DFT results

GaAlAs2 (11-20) (P-3m1, trigonal), slab thickness = 9.4 Å by r²SCAN+rVV10+SOC (remark: doubtful: the cell's symmetry or starting geometry may have kept it from a lower structure) -> mean density of states in a window of roughly ±0.2 eV centred on EF 0.320 states/eV per atom
LaCr2P2 (101) (I4/mmm, tetragonal), slab thickness = 7.1 Å by DFT-PBEsol -> mean density of states in a window of roughly ±0.2 eV centred on EF 0.767 states/eV per atom, DOS spin polarization near EF -1.76 %, largest local spin magnetic moment μ_spin 2.479 Bohr magnetons
Ru2Co2NiSi10 (100) (C2/m, monoclinic), slab thickness = 9.1 Å by DFT-r2SCAN -> mean density of states in a window of roughly ±0.2 eV centred on EF 0.385 states/eV per atom
V3C (100) (Pmmn, orthorhombic), slab thickness = 10.4 Å by TM -> mean density of states in a window of roughly ±0.2 eV centred on EF 1.095 states/eV per atom
Pt2NiAg (R-3m), (11-20) surface, 6.8 Å film by DFT-r2SCAN -> mean density of states in a window of roughly ±0.2 eV centred on EF 0.692 states/eV per atom, DOS spin polarization near EF -26.50 %, largest local spin magnetic moment μ_spin 1.142 Bohr magnetons
D024 ZrPt3 (0001) (P6_3/mmc, hexagonal), slab thickness = 20.8 Å by DFT-r2SCAN -> mean density of states in a window of roughly ±0.2 eV centred on EF 0.278 states/eV per atom
SrIr2In2 (100) (I4/mmm, tetragonal), slab thickness = 9.0 Å by r²SCAN+SOC (remark: doubtful) -> mean density of states in a window of roughly ±0.2 eV centred on EF 0.499 states/eV per atom
TaPt2Ni (100) (Pmmn, orthorhombic), slab thickness = 6.6 Å by DFT-HSE06 -> mean density of states in a window of roughly ±0.2 eV centred on EF 0.259 states/eV per atom
YIrGa (001) (Pnma, orthorhombic), slab thickness = 15.4 Å by SCAN+rVV10 -> mean density of states in a window of roughly ±0.2 eV centred on EF 0.625 states/eV per atom
ZrCuSi (001) (Pnma, orthorhombic), slab thickness = 7.2 Å by DFT-HSE06 -> mean density of states in a window of roughly ±0.2 eV centred on EF 0.517 states/eV per atom
BaSrZn2SiSn (P3m1, trigonal) by DFT-r2SCAN -> mean density of states in a window of roughly ±0.2 eV centred on EF 0.234 states/eV per atom
Pt3Ag7 (Pmm2, orthorhombic) by HSE12s -> mean density of states in a window of roughly ±0.2 eV centred on EF 0.371 states/eV per atom
AuBi, (001) slab, ~12 Å thick, outermost Au replaced by Ag by DFT-r2SCAN -> mean density of states in a window of roughly ±0.2 eV centred on EF 0.403 states/eV per atom
PtAg3 (11-20) (R-3m, rhombohedral), slab thickness = 7.0 Å by DFT-r2SCAN (remark: doubtful) -> mean density of states in a window of roughly ±0.2 eV centred on EF 0.402 states/eV per atom
Pt2AgGa2 (100) (P4/mbm, tetragonal), slab thickness = 11.1 Å by optB88-vdW -> mean density of states in a window of roughly ±0.2 eV centred on EF 0.298 states/eV per atom
Y2Ni2Se (11-20) (R-3m, rhombohedral), slab thickness = 7.8 Å by DFT-PBEsol -> mean density of states in a window of roughly ±0.2 eV centred on EF 0.705 states/eV per atom, largest local spin magnetic moment μ_spin 0.000 Bohr magnetons